Simulation summary

isolated neutral Te–Te atom pair, lowest electronic state found, relative to the separate atoms by scalar-relativistic LDA (remark: not checked against measurements) => interatomic potential at 2.4 Å -3.940 eV
isolated neutral He–Ir atom pair, lowest electronic state found, relative to the separate atoms by scalar-relativistic r2SCAN (remark: not checked against measurements) => interatomic potential at 0.35 Å 694.8 eV, interatomic potential at 0.4 Å 489.6 eV, interatomic potential at 0.45 Å 351.1 eV, interatomic potential at 0.5 Å 255.6 eV
isolated neutral Li–Na atom pair, lowest electronic state found, relative to the separate atoms by scalar-relativistic PBE0 (remark: not checked against measurements) => interatomic potential at 1.2 Å 5.720 eV, interatomic potential at 1.3 Å 4.177 eV, interatomic potential at 1.4 Å 3.120 eV, interatomic potential at 1.5 Å 2.348 eV, interatomic potential at 1.6 Å 1.747 eV, interatomic potential at 1.8 Å 0.851 eV
isolated neutral Sr–Bi atom pair, lowest electronic state found, relative to the separate atoms by scalar-relativistic r2SCAN (remark: not checked against measurements; lacks spin-orbit coupling, which matters here) => interatomic potential at 1.1 Å 196.9 eV, interatomic potential at 1.2 Å 134.1 eV, interatomic potential at 1.3 Å 92.84 eV, interatomic potential at 1.4 Å 64.55 eV, interatomic potential at 1.5 Å 44.99 eV, interatomic potential at 1.6 Å 31.39 eV
isolated neutral He–Cl atom pair, lowest electronic state found, relative to the separate atoms by scalar-relativistic CCSD(T) (remark: not checked against measurements) => interatomic potential at 2 Å 0.366 eV, interatomic potential at 2.2 Å 0.161 eV, interatomic potential at 2.4 Å 0.064 eV, interatomic potential at 2.6 Å 0.021 eV
isolated neutral Ar–K atom pair, lowest electronic state found, relative to the separate atoms by scalar-relativistic CCSD(T) (remark: not checked against measurements) => interatomic potential at 1 Å 96.65 eV, interatomic potential at 1.1 Å 67.98 eV, interatomic potential at 1.2 Å 50.16 eV, interatomic potential at 1.3 Å 38.24 eV, interatomic potential at 1.4 Å 28.11 eV, interatomic potential at 1.5 Å 20.74 eV
isolated neutral P–Ti atom pair, lowest electronic state found, relative to the separate atoms by scalar-relativistic r2SCAN (remark: not checked against measurements) => interatomic potential at 0.15 Å 11367.7 eV, interatomic potential at 0.2 Å 6512.0 eV, interatomic potential at 0.25 Å 4147.4 eV, interatomic potential at 0.3 Å 2821.2 eV, interatomic potential at 0.35 Å 1925.6 eV, interatomic potential at 0.4 Å 1353.0 eV
isolated neutral Se–Pb atom pair, lowest electronic state found, relative to the separate atoms by scalar-relativistic r2SCAN (remark: not checked against measurements; lacks spin-orbit coupling, which matters here) => interatomic potential at 1.1 Å 152.0 eV, interatomic potential at 1.2 Å 97.46 eV, interatomic potential at 1.3 Å 62.90 eV, interatomic potential at 1.4 Å 40.34 eV, interatomic potential at 1.5 Å 25.28 eV, interatomic potential at 1.6 Å 15.08 eV